First-principles data

| crystal | space group | theory | mean distance between the Mo site and its first-shell neighbors [Å] |
|---|---|---|---|
| Mo17O47 | P2/m | PBEsol | 1.928 |